Task: estimate the r2SCAN+rVV10 result for Cs2PdHg2Cl8 (No. 12) (remark: doubtful).
Answer: orientationally averaged effective hole mass (harmonic average) 3.228 m₀

Task: estimate the PET-OMAD-S (machine-learned potential) result for La2PtAs2 (P63/mmc) (-3% biaxial strain in the (0001) plane).
Answer: strain energy 19.95 meV per atom and average in-plane normal stress (+ tensile, − compressive) -4.190 GPa